{"formula": "monoclinic gallium(III) oxide", "xc": "PBE0@PBE", "calculated energy band gap [eV]": 4.75, "observed": "band gap = 4.9 eV (direct)"}
{"formula": "ordered Mg0.5Cd0.25Zn0.25O", "sg": "C2/m", "case": "-2% equibiaxial strain in (100)", "xc": "HSE06+D3(BJ)-ATM", "calculated energy band gap [eV]": 2.48}
{"formula": "InGa4Sb5", "sg": "R3m", "case": "+2% biaxial strain in the (0001) plane", "xc": "DFT (PBEsol)", "calculated energy band gap [eV]": 0.00}
{"formula": "Rb3Cl2Br", "sg": "P-6m2", "xc": "GW (G₀W₀@LDA)", "calculated energy band gap [eV]": 6.80}
{"formula": "AuIn3As2Se2", "sg": "P-4m2", "xc": "HSE06 hybrid DFT", "calculated energy band gap [eV]": 0.00}
{"formula": "Bi5SbSe2Te7", "sg": "P3m1", "case": "-0.5% equibiaxial strain in (0001)", "xc": "HSE06@PBE", "calculated energy band gap [eV]": 0.36}
{"formula": "TiYSc2O6", "sg": "R32", "xc": "SCAN", "calculated energy band gap [eV]": 0.91}
{"formula": "ordered MgSn0.5Ge0.5O3", "sg": "R3", "case": "shear strain of +1.5% between the [0001] and [11-20] directions", "xc": "HSE06@PBE", "calculated energy band gap [eV]": 4.63}
{"formula": "Ge2Sb2Se2Te3", "sg": "Cm", "case": "+4.5% biaxial strain in the (001) plane, other dimensions held", "xc": "DFT (PBEsol)", "remark": "doubtful: the gap is so narrow that the bands may be crossed or inverted", "calculated energy band gap [eV]": 0.11}
{"formula": "strontium lead titanium oxide (SrPbTi2O6)", "sg": "P4/mmm", "case": "+0.5% equibiaxial strain in (001)", "xc": "DFT (PBE)", "calculated energy band gap [eV]": 1.89, "observed": "Pb0.5Sr0.5TiO3 (alloy): optical gap = 3.55 eV (film)"}
{"formula": "ordered MoS0.5Te1.5", "sg": "Imm2", "case": "(010) biaxial strain, ε∥ = +1%, ε⊥ = 0", "xc": "HSE06 hybrid DFT", "calculated energy band gap [eV]": 0.81}
{"formula": "ordered SnS0.5Se0.5", "sg": "Pmn21", "case": "under 6 GPa", "xc": "rVV10", "calculated energy band gap [eV]": 0.45}